Calculations on Heusler Co2ZrSn (space group Fm-3m, cubic) with r2SCAN (remark: metallic, and in good metals electrons carry most of the heat) yield an electronic thermal conductivity by Wiedemann Franz at 300 K (PBEsol) of 24 W/(m K), a bulk over shear modulus of 1.85, a longitudinal sound speed of 5.60 km/s, a transverse sound speed of 3.14 km/s, a mean sound speed of 3.49 km/s, a Debye temperature of 419 K and a minimum lattice thermal conductivity of 1.1 W/(m K).